## Mg-Ag-Pb compound Mg5Ag6Pb (Immm)
PET-MAD-S 1.6 (machine-learned potential) results
remark: without LO-TO splitting
ω_max(Γ): 262 1/cm

## ordered Sn0.625Si0.375 (P-4m2)
MACE-MPA-0 (machine-learned potential) results
remark: without LO-TO splitting
ω_max(Γ): 335 1/cm

## Zr2Ru3CoSi2Ge (Amm2)
PET-OMat-S (machine-learned potential) results
remark: without LO-TO splitting
ω_max(Γ): 412 1/cm

## VNbTaO6 (vanadium niobium tantalum oxide) (P42nm)
SevenNet-l3i5 (machine-learned potential) results
remark: not the ground state; without LO-TO splitting
ω_max(Γ): 799 1/cm

## Cu2CdSiTe4 (Aem2)
DFT-PBEsol results
remark: without LO-TO splitting
ω_max(Γ): 334 1/cm

## LaGa2 (P6/mmm), +2% uniaxial strain along [1-100], other dimensions held
DFT-r2SCAN results
remark: without LO-TO splitting
ω_max(Γ): 239 1/cm

## Zr6VSb2 (P-62m)
PET-OMat-S (machine-learned potential) results
remark: without LO-TO splitting
ω_max(Γ): 255 1/cm

## Li2Ta2SeTe3 (P3m1)
DFT-r2SCAN results
remark: without LO-TO splitting
ω_max(Γ): 364 1/cm